LDA run on ZrHfSiGeO8 [#82] finished: electron effective mass = 1.54 mₑ
GGA-PBEsol run on SnTi3Na8O12 [#5] finished: electron effective mass = 0.99 mₑ